First-principles data

Calculations on ZrTiSiGe [Pmmm] (+1% uniaxial strain along [001]) with r²SCAN yield a DOS within ~0.2 eV of E_F of 0.438 states/eV per atom and a mean Fermi velocity ⟨v_F⟩ of 3.917 10⁵ m/s.
Calculations on MnFe2Si [Fm-3m] (-2% uniaxial strain along [111]) with PBEsol yield a DOS within ~0.2 eV of E_F of 0.992 states/eV per atom, a mean Fermi velocity ⟨v_F⟩ of 1.342 10⁵ m/s, a spin polarization around the Fermi energy of 98.00 %, a largest atomic spin magnetic moment of 2.363 Bohr magnetons, a strain energy of 6.297 meV/atom and a σ (uniaxial, tension positive) of -9.777 GPa.
Calculations on a sheet of ordered MnSe0.5Te0.5 with PBEsol (remark: not the ground state) yield a DOS within ~0.2 eV of E_F of 0.931 states/eV per atom, a spin polarization around the Fermi energy of 34.42 % and a largest atomic spin magnetic moment of 2.376 Bohr magnetons.
With PBEsol, we obtain for ScAg [P4/nmm] a DOS within ~0.2 eV of E_F of 1.359 states/eV per atom and a mean Fermi velocity ⟨v_F⟩ of 1.505 10⁵ m/s.
With SCAN, we obtain for B2 NiAl a DOS within ~0.2 eV of E_F of 0.399 states/eV per atom and a mean Fermi velocity ⟨v_F⟩ of 7.537 10⁵ m/s.
With r²SCAN, we obtain for LaZnSbS [P4/nmm] (-3% biaxial strain in the (100) plane) (remark: doubtful) a DOS within ~0.2 eV of E_F of 0.070 states/eV per atom.
With PBE, we obtain for VPtS4 [P2/m] (at 0.5 GPa) a DOS within ~0.2 eV of E_F of 0.418 states/eV per atom, a spin polarization around the Fermi energy of 75.30 % and a largest atomic spin magnetic moment of 1.116 Bohr magnetons.
With LDA, we obtain for ordered NbS0.5Se1.5 [P3m1] a DOS within ~0.2 eV of E_F of 0.921 states/eV per atom.